Computed values

With r2SCAN+rVV10, we obtain for the reaction HfCp(NMe2)3 → C11H22HfN3* + H* (by C-H scission; HfCp(NMe2)3 = (cyclopentadienyl)tris(dimethylamido)hafnium) at a full inhibitor layer of benzotriazole (bound by benzotriazole → C6H5N3*; 1.9 per nm²), less one molecule per cell, on clean Ru(0001) (cell footprint 1.57 nm²) (remark: a spectator ligand has slipped on or left its metal) a qB(reacting Ru, TS) from Bader charge analysis of 0.06 e, a qB(reacting C, TS) from Bader charge analysis of 0.23 e and a qB(reacting H, TS) from Bader charge analysis of -0.06 e.